{"formula": "Sn2(BF4)F3", "sg": "P21/c, monoclinic", "xc": "r2SCAN", "ε_elec from r2SCAN": 2.71}